crystal  case  theory  remark  E − E(0.5 rock-salt CaO + 0.5 rock-salt SrO) [meV per formula unit]
Sr-doped rock-salt CaO (8 Sr replacing Ca in 16 formula units)  one special quasirandom structure, stress-free  HSE06 on r²SCAN+rVV10 geometries  not checked against measurements  68.0